Computed values

Ti6NiAl [Pm-3], +1% biaxial strain in the (001) plane; optPBE-vdW; D(E) averaged from about 0.2 eV below to about 0.2 eV above E_F 1.452 states/eV per atom; energy relative to the unstrained structure 1.579 meV atom⁻¹; mean in-plane normal stress in the tension-positive convention 1.910 GPa
Zn4CuIr3La2 [P-4m2]; LDA (remark: doubtful); D(E) averaged from about 0.2 eV below to about 0.2 eV above E_F 0.392 states/eV per atom
PtSnNbTe6 [R3], (0001)-plane biaxial strain: -1%; optB88-vdW; D(E) averaged from about 0.2 eV below to about 0.2 eV above E_F 0.522 states/eV per atom
Ga2Ti [Cmmm], under uniaxial strain of +2.4% in the [010] direction; LAK; D(E) averaged from about 0.2 eV below to about 0.2 eV above E_F 0.404 states/eV per atom
AlNi2Mg2 [Immm], +6.75% shear deformation between [001] and [100]; r²SCAN; D(E) averaged from about 0.2 eV below to about 0.2 eV above E_F 0.414 states/eV per atom; energy relative to the unstrained structure 10.58 meV atom⁻¹; tangential stress 3.314 GPa
GeSn6C [Amm2]; r²SCAN; D(E) averaged from about 0.2 eV below to about 0.2 eV above E_F 0.249 states/eV per atom
WTa6Si [Pm-3]; r²SCAN; D(E) averaged from about 0.2 eV below to about 0.2 eV above E_F 0.716 states/eV per atom; Voigt–Reuss–Hill shear modulus 91.69 GPa; aggregate Young's modulus Y (VRH) 240.6 GPa; elastic modulus C11 350.4 GPa; elastic modulus C12 144.6 GPa; elastic modulus C44 84.88 GPa
LuTe [P-6m2], same cell size and shape as HfTe; OFR2; D(E) averaged from about 0.2 eV below to about 0.2 eV above E_F 0.913 states/eV per atom; average Fermi velocity 3.926 10⁵ m/s
Co4CuSn5 [P4/mmm]; optB86b-vdW; D(E) averaged from about 0.2 eV below to about 0.2 eV above E_F 0.791 states/eV per atom; spin polarisation of the electronic states near the Fermi level -47.90 %; maximum atom-resolved spin moment 0.625 Bohr magnetons
Ir5Si3 [Cmmm]; r²SCAN; D(E) averaged from about 0.2 eV below to about 0.2 eV above E_F 0.270 states/eV per atom
RuGe [P6_3/mmc], starting from the NiAs-type structure; MS2; D(E) averaged from about 0.2 eV below to about 0.2 eV above E_F 0.498 states/eV per atom; E − E(P213) 188.4 meV atom⁻¹
MnCo2Al4 [R-3m]; LDA+SOC; D(E) averaged from about 0.2 eV below to about 0.2 eV above E_F 0.469 states/eV per atom; maximum atom-resolved spin moment 2.455 Bohr magnetons; largest single-atom μ_orb (magnitude) 0.028 Bohr magnetons